{"compound": "Al2V3O6", "space_group": "Fddd", "method": "r²SCAN+U", "ρ [g cm⁻³]": 4.69, "energy above the convex hull of competing phases [meV atom⁻¹]": 156}
{"compound": "Cu4Fe2O5", "space_group": "C2", "method": "HSE06", "calculated smallest direct band-gap energy Eg,dir [eV]": 2.29, "ρ [g cm⁻³]": 4.67, "energy above the convex hull of competing phases [meV atom⁻¹]": 75}